Calculated properties

Crystal; Space group; Case; Theory; Remark; Result; experiment
Ni₂Ti₂ZrSi₃; Pm; -; GGA-PBEsol; -; electronic density of states near the Fermi level (within about 0.2 eV) 0.990 states/eV per atom; -
AlPtRhFe; Pmmm; 1.5 GPa; GGA-PBEsol; -; "electronic density of states near the Fermi level (within about 0.2 eV) 0.821 states/eV per atom; mean magnitude of the group velocity on the Fermi surface 2.849 10⁵ m/s; spin polarisation near the Fermi level -68.86 %; maximum local spin moment 2.979 μ_B"; -
MoTiS₄; P6̄m2; +1.5% biaxial strain parallel to (0001); r2SCAN+rVV10; doubtful; electronic density of states near the Fermi level (within about 0.2 eV) 0.175 states/eV per atom; -
CdTi₂; I4/mmm; -; GGA-PBE; -; "electronic density of states near the Fermi level (within about 0.2 eV) 0.629 states/eV per atom; mean magnitude of the group velocity on the Fermi surface 2.765 10⁵ m/s"; -
Al₄Ni₃Co; P4/mmm; +1.5% biaxial strain parallel to (001); GGA-PBEsol; -; "electronic density of states near the Fermi level (within about 0.2 eV) 0.614 states/eV per atom; strain energy per atom 3.000 meV per atom; ⟨σ_∥⟩ (tension positive) 2.725 GPa"; -
Sn₂CGe; R3m; -1.5% biaxial strain parallel to (101̄0); optB88-vdW; -; "electronic density of states near the Fermi level (within about 0.2 eV) 0.186 states/eV per atom; mean magnitude of the group velocity on the Fermi surface 4.265 10⁵ m/s"; -
Hf₃P₂S₃; P6̄2m; +3.6% strain along [112̄0], no Poisson relaxation; GGA-PBE; -; electronic density of states near the Fermi level (within about 0.2 eV) 0.135 states/eV per atom; -
fcc nickel; -; -; AM05; -; "electronic density of states near the Fermi level (within about 0.2 eV) 1.690 states/eV per atom; mean magnitude of the group velocity on the Fermi surface 2.812 10⁵ m/s; spin polarisation near the Fermi level -79.57 %; polycrystalline shear modulus in the Voigt-Reuss-Hill approximation 108.2 GPa; aggregate Young's modulus Y (VRH) 280.0 GPa; elastic constant C11 315.7 GPa"; shear modulus = 76 GPa (typical value), Young's modulus = 205 GPa (fcc, polycrystal), C11 = 247 GPa (cubic, single crystal, 298 K)
Al₂Ga₂N₃As; Cm; -; GGA-PBE; -; electronic density of states near the Fermi level (within about 0.2 eV) 0.064 states/eV per atom; -
Si5C4Sn; R3m; at 4.5 GPa; r2SCAN+rVV10; -; electronic density of states near the Fermi level (within about 0.2 eV) 0.205 states/eV per atom; -
Pt₂GeSi; Pmn2₁; -0.5% biaxial strain parallel to (010); vdW-DF; -; electronic density of states near the Fermi level (within about 0.2 eV) 0.231 states/eV per atom; -
cadmium germanium nitride; P3m1; +3% biaxial strain parallel to (0001); rSCAN; -; electronic density of states near the Fermi level (within about 0.2 eV) 0.138 states/eV per atom; -